HSE06-D3(BJ)//r2SCAN+rVV10 run on amorphous SiO2 surface with a coverage of 4.1 OH/nm², etch step (*O)SiF3 + Cl2(g) → *OCl + SiClF3(g) (Cl2 breaking the last Si-O back bond; once the site has reacted with 2 HF), initial d(Si-F) = 1.56, 1.57, 1.57 Å and d(Si-O) = 1.60 Å at the reacting Si, 1.60 Å bond broken, cell area 1.45 nm² (remark: one patch of a glass that a learned potential made; one site of one small amorphous model; the surface is metastable, as it has a lower form) finished: calculated HOMO–LUMO gap of the thin slab before the step, including surface states = 7.53 eV, energy of the highest occupied state of the initial slab, referenced to vacuum = -9.13 eV, slab LUMO energy vs. vacuum before the reaction step = -1.60 eV
HSE06-D3(BJ)//r2SCAN+rVV10 run on β-Si3N4(0001) terminated with 6.0 NH2 and 6.0 NH groups per nm², reaction N-H* + N-Sn(NMe2)3* → (N)2Sn(NMe2)2* + HNMe2 (later ligand exchange; following N-H* + Sn(NMe2)4 → N-Sn(NMe2)3* + HNMe2; the grafted Sn is bonded to one NH of the surface), calculated in a cell of 1.50 square nanometers (remark: may be largely strain) finished: calculated thin-slab band gap with surface states for the product surface after any gaseous product has desorbed = 4.12 eV, ε_HOMO of the product slab relative to the vacuum level after removal of any volatile product = -4.97 eV, E_LUMO of the reacted slab vs. vacuum (any gas-phase product removed) = -0.85 eV
HSE06-D3(BJ)//r2SCAN+rVV10 run on H-Si(111) surface with each top Si atom singly terminated, etch step (*Si)GeI3 + H2O(g) → *SiH + GeI3(OH)(g) (H2O breaking the last Ge-Si back bond), computational cell spanning 1.15 nm² in the surface plane (remark: its k-points omit Γ, so the gap may be too wide) finished: calculated HOMO–LUMO gap of the thin slab before the step, including surface states = 1.84 eV, energy of the highest occupied state of the initial slab, referenced to vacuum = -5.81 eV, slab LUMO energy vs. vacuum before the reaction step = -3.97 eV, calculated E_LUMO − E_HOMO of the reacted thin slab (surface states counted, any gas product removed) = 1.85 eV, position of the slab's highest occupied electronic level after the step and loss of any gaseous product (vacuum level set to zero) = -5.27 eV, E_LUMO − E_vac of the slab (after the step, any gaseous product desorbed) = -3.42 eV
HSE06-D3(BJ)//r2SCAN+rVV10 run on H-Ge(111) surface with each top Ge atom singly terminated, etch step (*Ge)SiCl3 + HF(g) + H2O(g) → *GeH + H2O(g) + SiCl3F(g) (HF breaking the last Si-Ge back bond, with H2O as the proton's relay), computational cell spanning 1.25 nm² in the surface plane (remark: its k-points omit Γ, so the gap may be too wide) finished: calculated HOMO–LUMO gap of the thin slab before the step, including surface states = 1.82 eV, energy of the highest occupied state of the initial slab, referenced to vacuum = -5.17 eV, slab LUMO energy vs. vacuum before the reaction step = -3.35 eV, calculated E_LUMO − E_HOMO of the reacted thin slab (surface states counted, any gas product removed) = 1.82 eV, position of the slab's highest occupied electronic level after the step and loss of any gaseous product (vacuum level set to zero) = -4.86 eV, E_LUMO − E_vac of the slab (after the step, any gaseous product desorbed) = -3.04 eV
HSE06-D3(BJ)//r2SCAN+rVV10 run on hydrogen-covered AlN(000-1), reaction SiH2Cl2(g) + H* → SiH2Cl* + HCl(g) (exchange with a surface group; the molecule's Cl atom bonds to the surface group's H atom, and the rest of the molecule stays on the surface) at a surface N atom, three-quarter H coverage of the outermost atoms, 1.00 nm² cell (remark: its k-points omit Γ, so the gap may be too wide) finished: calculated HOMO–LUMO gap of the thin slab before reaction (including surface states) = 4.06 eV, energy of the slab's highest occupied state with respect to vacuum prior to reaction = -4.77 eV, energy of the slab's lowest unoccupied state relative to the vacuum level before reaction = -0.71 eV, calculated E_LUMO − E_HOMO of the thin slab in the TS configuration (surface states counted) = 4.82 eV, calculated thin-slab band gap with surface states for the product surface after any gaseous product has desorbed = 4.45 eV, ε_HOMO of the product slab relative to the vacuum level after removal of any volatile product = -5.34 eV
HSE06-D3(BJ)//r2SCAN+rVV10 run on Si0.5Ge0.5(100)(2×1) with two Cl per dimer (one on each atom), etch step (*Si)GeCl3 + *Ge-Cl → *Si + *Ge + GeCl4(g) (GeCl4 leaving, with a neighbour's Cl; once the site has reacted with 2 Cl2), at the Ge that starts bonded to Cl at 2.18, Cl at 2.18, Cl at 2.19, Cl at 2.78 and Si at 2.53 Å, whose 2.53 Å bond breaks, 1.22 nm² cell (remark: includes the strain of a crowded layer; its k-points omit Γ, so the gap may be too wide; one random arrangement of the alloy; the saddle covers only a later part of the step) finished: calculated thin-slab energy gap at the reaction saddle point, taking surface states into account = 1.00 eV